Mg2ZnCdSe4 (Cm), +1% equibiaxial strain in (010)
functional: HSE06
calculated smallest direct gap: 2.486 eV

SiGeS2Se2 (P1)
functional: PET-OMat-S (machine-learned potential)
volume: 27 Å³ per atom

ZrHfZn (I4mm)
functional: PBEsol
remark: without LO-TO splitting
highest zone-center phonon: 191 cm⁻¹

GaVO4 (Cmcm)
functional: PBEsol
mean electronic relative permittivity: 4.454
long-wavelength refractive index (mean over directions): 2.110

Se (C2/m)
functional: PET-OMat-S+D3(BJ) (machine-learned potential)
lowest optical phonon at the zone centre (negative if imaginary): 26.19 cm⁻¹

Cd2TeO (P-4m2)
functional: r²SCAN
density of states within about 0.4 eV of the Fermi level: 0.217 states/eV per atom

Mn3Pb (Fm-3m)
functional: HSE06
remark: not the ground state
lowest optical phonon at the zone centre (negative if imaginary): 102.6 cm⁻¹

Pd2CuIn (P4/mmm)
functional: SCAN
formation energy: -0.4 eV per atom